formula  system  method  remark  result
bare amorphous Al2O3  etch step *OH + *OH → *O + H2O(g) (H2O forming from OH and a neighbouring OH; once the site has reacted with 2 HCl), at a site with one O that starts bonded to H at 0.97, Al at 1.85, Al at 1.88 and Al at 2.40 Å, whose 0.97 Å bond breaks, 1.11 nm² cell  r2SCAN+rVV10  one patch of a glass that a learned potential made  change in outward dipole moment per cell from the initial surface to the transition state 0.28 e Å; slab HOMO energy vs. vacuum after reaction, with any gas-phase product removed -7.73 eV; E_LUMO of the reacted slab (E_vac = 0, any gas product removed) -3.32 eV; change in outward dipole moment per cell after the reaction step and removal of any gaseous product, relative to the surface before the step -0.22 e Å
amorphous SiO2 with 1.4 free OH per nm²  etch step (*O)2SiF2 + HF(g) → (*O)SiF3 + *OH (HF breaking the Si-O back bond; once the site has reacted with 1 HF), at the Si that starts bonded to F at 1.58, F at 1.58, O at 1.59 and O at 1.61 Å, whose 1.59 Å bond breaks, 1.45 nm² cell  r2SCAN+rVV10  one patch of a glass that a learned potential made; one site of one small amorphous model; other bonds change too; the product has a lower form; the surface is metastable, as it has a lower form  change in the slab's outward dipole per simulation cell from the unreacted surface to the products before desorption -0.01 e Å
NH2/OH/NH-terminated a-Si2N2O (1.7, 3.4 and 3.4 groups/nm², respectively)  etch step (*NH)(*O)SiF2 + HCl(g) → (*NH)SiClF2 + *OH (HCl breaking the Si-O back bond; once the site has reacted with 1 HF), at the Si that starts bonded to F at 1.58, F at 1.60, O at 1.62 and N at 1.68 Å, whose 1.62 Å bond breaks, 1.18 nm² cell  r2SCAN+rVV10  its edge-sharing tetrahedra may be unusually reactive; one patch of a glass that a learned potential made; one site of one small amorphous model; the surface is metastable, as it has a lower form  change in the slab's outward dipole per simulation cell from the unreacted surface to the products before desorption -0.56 e Å
germanium (100) surface in the 2×1 reconstruction with one hydrogen atom at each end of every dimer  etch step (*Ge)2(*GeH)Ge(OCH3) + HF(g) → (*Ge)2GeF(OCH3) + *GeH2 (HF breaking the Ge-Ge dimer bond), 1.28 nm² cell  r2SCAN+rVV10  -  change in outward dipole moment per cell from the initial surface to the transition state -0.03 e Å; Hirshfeld charge on the reacting F atom at the transition state -0.16 e; Hirshfeld charge on the reacting H atom at the transition state 0.07 e; change in the slab's outward dipole per simulation cell from the unreacted surface to the products before desorption 0.00 e Å
Si0.5Ge0.5(100)(2×1) with two H per dimer (one on each atom)  etch step (*Ge)(*Si)(*SiH)Ge(OH) + H2O(g) + H2O(g) → (*Ge)(*Si)Ge(OH)2 + *SiH2 + H2O(g) (H2O breaking the Ge-Si dimer bond, with a second H2O as the proton's relay), at the Ge that starts bonded to O at 1.81, Si at 2.40, Si at 2.48 and Ge at 2.45 Å, whose 2.48 Å bond breaks, 1.22 nm² cell  r2SCAN+rVV10  one random arrangement of the alloy; the saddle covers only part of the step  change in outward dipole moment per cell from the initial surface to the transition state 0.17 e Å; Hirshfeld charge on the reacting Ge atom at the transition state 0.31 e; Hirshfeld charge on the reacting Si atom at the transition state -0.07 e
H-terminated diamond(111), one H per top-layer C atom  etch step (*C)3CH + NF2(g) → (*C)3C• + NHF2(g) (NF2• taking H), 0.88 nm² cell  r2SCAN+rVV10  -  change in outward dipole moment per cell from the initial surface to the transition state -0.39 e Å; change in outward dipole moment per cell after the reaction step and removal of any gaseous product, relative to the surface before the step -0.06 e Å
silicon (100) surface in the 2×1 reconstruction with one hydrogen atom at each end of every dimer  etch step (*Si)2(*SiH)SiH + F2(g) → (*Si)(*SiH)SiHF + *SiF (F2 breaking the Si-Si back bond; doped with P; P in place of a subsurface Si, two bonds from the site), 1.18 nm² cell  r2SCAN+rVV10  for very heavy doping, and the dopant's effect is uncertain by about 0.1 eV  change in outward dipole moment per cell after the reaction step and removal of any gaseous product, relative to the surface before the step -0.16 e Å
a-Si3N4 with coverages of 4.3 nm⁻² for F and 4.3 nm⁻² for NH  etch step (*N)2SiF2 + H(g) → (*N)SiF2• + *NH (H• breaking the Si-N back bond, from the N side; once the site has reacted with 1 HF), at a site with one Si that starts bonded to F at 1.58, F at 1.58, N at 1.72 and N at 1.74 Å, whose 1.74 Å bond breaks, 1.16 nm² cell  r2SCAN+rVV10  its edge-sharing tetrahedra may be unusually reactive; one patch of a glass that a learned potential made; one site of one small amorphous model; the surface is metastable, as it has a lower form  change in the slab's outward dipole per simulation cell from the unreacted surface to the products before desorption 0.05 e Å